Computed values

At the PBEsol on r2SCAN geometries level, a single interstitial La atom in a-Ti35Al15N50 (optimized from starting points in the largest free-volume pockets, avg. over sites) (remark: the same calculation in r2SCAN missed its lab check; a learned potential made the glass; single hops understate the barrier to diffusion) shows a barrier of the easiest single hop of 2.03 eV. According to r2SCAN ΔSCF on r2SCAN+rVV10 geometries, a C atom (bonded to 3 H and C) of intact adsorbed BuPO3H2 on F-terminated amorphous SiO2 (4.1 F nm⁻²) (adsorbate coverage of 0.69 per nm²) (remark: not checked against measurements; one small patch, and a learned potential made the glass; the surface is metastable, as it has a lower form) has a core-level C 1s binding-energy shift (relative to C bonded to 3 H and C in gaseous BuPO3H2) of -0.01 eV, an initial-state part of the C 1s shift (relative to C bonded to 3 H and C in gaseous BuPO3H2) of 0.68 eV and a final-state (screening) part of the C 1s shift (relative to C bonded to 3 H and C in gaseous BuPO3H2) of -0.69 eV. At the PW6B95-D3(BJ)//ωB97X-D3(BJ) level, the homogeneous gas-phase silylation step RuCl4 + SiH2Cl2 → Ru(SiHCl2)Cl3 + HCl (remark: not checked against measurements; a ground state's spin is unsure) shows a reaction enthalpy at 298 K of -46.7 kJ/mol. According to r2SCAN+rVV10, a single Ga atom on free-standing monolayer 1H-MoS2 doped with O at both S sites of one column (remark: this method missed its lab check) has a binding energy (at its deepest site, against the free atom, positive if bound) of 1.88 eV, an energy relative to the free atom (at the transition state for passing through) of 3.08 eV, an energy relative to bulk Ga (at its deepest site) of 1.15 eV, an energy relative to bulk Ga (at the transition state for passing through) of 6.11 eV, an energy relative to an adatom on the pristine sheet (at its deepest site) of -0.46 eV and an energy relative to an adatom on the pristine sheet (at the transition state for passing through) of 4.49 eV. According to harmonic transition-state theory on RPBE//rev-vdW-DF2, the reaction Ni(EtCp)* + H* → Ni* + EtCpH* on Al-terminated Ni2Al3(10-11) (EtCpH: 1-ethylcyclopentadiene) (remark: the surface itself rearranges; the saddle is only one stage's, and another may be higher; DFT didn't follow the whole path) has a log10 of the forward rate constant in s⁻¹ (200 °C, per site at unit coverages) of -20.7, a log10 of the forward rate constant in s⁻¹ (300 °C, per site at unit coverages) of -15.0 and a log10 of the forward rate constant in s⁻¹ (400 °C, per site at unit coverages) of -11.0. According to PBEsol on r2SCAN geometries, Ti diffusion by exchange with a vacancy in Ru2Al3 (I4/mmm) (replacing aluminum, with an aluminum-site vacancy as its partner) (remark: not checked against measurements; a lower, disordered structure isn't counted; an upper bound; activation energies built on it missed their lab check) has a migration barrier (within the (001) plane) of 0.89 eV, a upper bound on the migration barrier (in all three dimensions) of 3.58 eV and a top of the highest hop in which the guest moves (above the lowest guest-vacancy pair) of 0.89 eV. According to r2SCAN+rVV10, the band of the O-H stretch of OH bonded to Mo (one mode per cell) at the reacting site after the step O-MoCl4* + H2O → O-MoCl3(OH)* + HCl (earlier: MoCl5 binds at O-H and loses Cl as HCl) on hydroxyl-covered (0001) face of alpha-Al2O3 with 15.3 bridged OH groups/nm² (simulation cell of 1.4 nm²) (remark: not checked against measurements; the product may have lower forms) has an infrared intensity (per cell, field normal to the surface) of 0.2 km/mol. According to r2SCAN, a substitutional Hf impurity at the Cd site in zinc-blende CdTe (charge +2, atom: Te with 1 Hf at 2.75 Å and 3 Cd at 2.98 to 2.99 Å, 2.8 Å from the defect) has a Bader charge of Te (ground state) of -0.78 e and a change in the Bader charge of Te (from the perfect crystal) of -0.18 e.